mBJ run on Mg3BN3 [#176], neutral boron-on-nitrogen antisite defect, 28 atoms per supercell finished: total spin magnetic moment of the cell = 2 Bohr magnetons, maximum atom-resolved spin moment = 0.594 Bohr magnetons
r2SCAN+D3(BJ) run on ordered PdGe0.5Si0.5 [#99], platinum substituting for palladium (10-fold site), site fraction 1/16 finished: energy of substitution = -0.15 eV
DFT-r2SCAN run on Ta3W [#123] finished: density of states N(E) averaged over approximately E_F ± 0.4 eV = 1.046 states/eV per atom
DFT-PBEsol run on Ti2NbAl3 [#65] finished: bulk modulus B = 132 GPa